DFT results

Task: estimate the DFT-r2SCAN result for Tb3Cu20Sb11 (terbium copper antimonide) in F-43m.
Answer: density 8.57 g/cm³, energy above competing phases 63 meV/atom and states at Fermi level 0.36 per eV per atom